ZnMnSe₂ in P4̄m2, tetragonal by DFT-PBEsol → net magnetization 0.0 μB/atom
LaSCl in Pnma by DFT (r2SCAN) → net magnetization 0.0 μB/atom